DFT results

BiScS3 in P21/m was studied in r2SCAN+rVV10, where its upper limit of the phonon spectrum equals 380 1/cm, its highest Γ-point LO phonon wavenumber equals 380 1/cm, its ⟨ω_ph⟩ equals 189 1/cm, its Debye characteristic temperature from the first moment of the phonon spectrum equals 363 K, its maximum phonon gap equals 0 1/cm and its zero-point vibrational energy equals 35.2 meV/atom. KV2SbO8 in Pnma was studied in r2SCAN meta-GGA, where its upper limit of the phonon spectrum equals 1062 1/cm, its highest Γ-point LO phonon wavenumber equals 1062 1/cm, its ⟨ω_ph⟩ equals 391 1/cm, its Debye characteristic temperature from the first moment of the phonon spectrum equals 750 K, its maximum phonon gap equals 205 1/cm and its zero-point vibrational energy equals 72.7 meV/atom. Y3CuSiS7 in P63 was studied in r2SCAN meta-GGA, where its upper limit of the phonon spectrum equals 573 1/cm, its highest Γ-point LO phonon wavenumber equals 573 1/cm, its ⟨ω_ph⟩ equals 228 1/cm, its Debye characteristic temperature from the first moment of the phonon spectrum equals 438 K, its maximum phonon gap equals 96 1/cm and its zero-point vibrational energy equals 42.4 meV/atom. MnGa2O4 in I-4 was studied in r2SCAN+U, where its upper limit of the phonon spectrum equals 748 1/cm, its highest Γ-point LO phonon wavenumber equals 740 1/cm, its ⟨ω_ph⟩ equals 365 1/cm, its Debye characteristic temperature from the first moment of the phonon spectrum equals 700 K, its maximum phonon gap equals 100 1/cm and its zero-point vibrational energy equals 67.9 meV/atom. Within r2SCAN+rVV10, Cs4Sb2O5 in Cm is found to have an upper limit of the phonon spectrum of 728 1/cm and a highest Γ-point LO phonon wavenumber of 727 1/cm. Within r2SCAN+rVV10, Cs3In2I7 in I4/mmm (remark: has imaginary modes; may be too low, without LO-TO splitting) is found to have an upper limit of the phonon spectrum of 130 1/cm. Within r2SCAN+rVV10, β-HfNCl is found to have an upper limit of the phonon spectrum of 751 1/cm, a highest Γ-point LO phonon wavenumber of 706 1/cm, a ⟨ω_ph⟩ of 313 1/cm, a Debye characteristic temperature from the first moment of the phonon spectrum of 601 K, a maximum phonon gap of 176 1/cm and a zero-point vibrational energy of 58.3 meV/atom. Within r2SCAN+rVV10, MnSn2S3 in Pnma is found to have an upper limit of the phonon spectrum of 326 1/cm and a highest Γ-point LO phonon wavenumber of 319 1/cm. Within r2SCAN+U, CoCrV4O12 in P1 is found to have an upper limit of the phonon spectrum of 1001 1/cm, a highest Γ-point LO phonon wavenumber of 991 1/cm, a ⟨ω_ph⟩ of 397 1/cm, a Debye characteristic temperature from the first moment of the phonon spectrum of 762 K, a maximum phonon gap of 41 1/cm and a zero-point vibrational energy of 73.8 meV/atom. Mn4OF6 in P42/nmc was studied in r2SCAN+U, where its upper limit of the phonon spectrum equals 554 1/cm, its highest Γ-point LO phonon wavenumber equals 554 1/cm, its ⟨ω_ph⟩ equals 250 1/cm, its Debye characteristic temperature from the first moment of the phonon spectrum equals 479 K, its maximum phonon gap equals 0 1/cm and its zero-point vibrational energy equals 46.5 meV/atom. Pt2Al in Pnma was studied in r2SCAN meta-GGA, where its upper limit of the phonon spectrum equals 345 1/cm, its ⟨ω_ph⟩ equals 166 1/cm, its Debye characteristic temperature from the first moment of the phonon spectrum equals 317 K, its maximum phonon gap equals 45 1/cm, its zero-point vibrational energy equals 30.8 meV/atom and its specific heat capacity at constant volume c_V (T = 298 K) equals 0.168 J/g·K. gamma-P3N5 in Imm2 was studied in r2SCAN meta-GGA, where its upper limit of the phonon spectrum equals 1297 1/cm, its highest Γ-point LO phonon wavenumber equals 1297 1/cm, its ⟨ω_ph⟩ equals 650 1/cm, its Debye characteristic temperature from the first moment of the phonon spectrum equals 1248 K, its maximum phonon gap equals 8 1/cm and its zero-point vibrational energy equals 120.9 meV/atom. Within r2SCAN+rVV10, Cu2HgSnTe2Se2 in C2 (remark: may be too low, without LO-TO splitting) is found to have an upper limit of the phonon spectrum of 224 1/cm. Within r2SCAN meta-GGA, Sc2S3 in C2/m is found to have an upper limit of the phonon spectrum of 399 1/cm, a highest Γ-point LO phonon wavenumber of 397 1/cm, a ⟨ω_ph⟩ of 229 1/cm, a Debye characteristic temperature from the first moment of the phonon spectrum of 440 K, a maximum phonon gap of 0 1/cm and a zero-point vibrational energy of 42.6 meV/atom. Within r2SCAN meta-GGA, Ba2WO3F4 in Cc is found to have an upper limit of the phonon spectrum of 978 1/cm, a highest Γ-point LO phonon wavenumber of 975 1/cm, a ⟨ω_ph⟩ of 277 1/cm, a Debye characteristic temperature from the first moment of the phonon spectrum of 532 K, a maximum phonon gap of 177 1/cm and a zero-point vibrational energy of 51.5 meV/atom. TlBS2 in R-3m was studied in r2SCAN meta-GGA, where its upper limit of the phonon spectrum equals 744 1/cm, its highest Γ-point LO phonon wavenumber equals 744 1/cm, its ⟨ω_ph⟩ equals 295 1/cm, its Debye characteristic temperature from the first moment of the phonon spectrum equals 566 K, its maximum phonon gap equals 136 1/cm and its zero-point vibrational energy equals 54.9 meV/atom. Mn2TiTe6 in C2/m was studied in r2SCAN+rVV10, where its upper limit of the phonon spectrum equals 252 1/cm, its ⟨ω_ph⟩ equals 123 1/cm, its Debye characteristic temperature from the first moment of the phonon spectrum equals 235 K, its maximum phonon gap equals 0 1/cm, its zero-point vibrational energy equals 22.8 meV/atom and its specific heat capacity at constant volume c_V (T = 298 K) equals 0.234 J/g·K. Within r2SCAN meta-GGA, PtSiS in Pca21 is found to have an upper limit of the phonon spectrum of 485 1/cm, a highest Γ-point LO phonon wavenumber of 485 1/cm, a ⟨ω_ph⟩ of 275 1/cm, a Debye characteristic temperature from the first moment of the phonon spectrum of 528 K, a maximum phonon gap of 66 1/cm and a zero-point vibrational energy of 51.2 meV/atom. ordered Ba0.5Sr0.5AgAs in P-3m1 was studied in r2SCAN+rVV10 (remark: may be too low, without LO-TO splitting), where its upper limit of the phonon spectrum equals 198 1/cm. Within r2SCAN+U, Mg2VF6 in P42/mnm is found to have an upper limit of the phonon spectrum of 594 1/cm, a highest Γ-point LO phonon wavenumber of 594 1/cm, a ⟨ω_ph⟩ of 314 1/cm, a Debye characteristic temperature from the first moment of the phonon spectrum of 601 K, a maximum phonon gap of 0 1/cm and a zero-point vibrational energy of 58.3 meV/atom. Within r2SCAN meta-GGA, CaNbF7 in P21/m is found to have an upper limit of the phonon spectrum of 701 1/cm, a highest Γ-point LO phonon wavenumber of 701 1/cm, a ⟨ω_ph⟩ of 302 1/cm, a Debye characteristic temperature from the first moment of the phonon spectrum of 579 K, a maximum phonon gap of 11 1/cm and a zero-point vibrational energy of 56.1 meV/atom. Within r2SCAN+U, V2O3 in Iba2 is found to have an upper limit of the phonon spectrum of 695 1/cm, a highest Γ-point LO phonon wavenumber of 688 1/cm, a ⟨ω_ph⟩ of 390 1/cm, a Debye characteristic temperature from the first moment of the phonon spectrum of 748 K, a maximum phonon gap of 0 1/cm and a zero-point vibrational energy of 72.5 meV/atom. In the lab, V2O3 (R-3c) shows a Debye temperature of 580 K. Sn3O4 in P42/mbc was studied in r2SCAN meta-GGA, where its upper limit of the phonon spectrum equals 621 1/cm, its ⟨ω_ph⟩ equals 299 1/cm, its Debye characteristic temperature from the first moment of the phonon spectrum equals 573 K, its maximum phonon gap equals 20 1/cm, its zero-point vibrational energy equals 55.5 meV/atom and its specific heat capacity at constant volume c_V (T = 298 K) equals 0.339 J/g·K. Within r2SCAN+rVV10, GaTeS3 in P21/c is found to have an upper limit of the phonon spectrum of 411 1/cm, a ⟨ω_ph⟩ of 197 1/cm, a Debye characteristic temperature from the first moment of the phonon spectrum of 379 K, a maximum phonon gap of 93 1/cm, a zero-point vibrational energy of 36.7 meV/atom and a specific heat capacity at constant volume c_V (T = 298 K) of 0.385 J/g·K.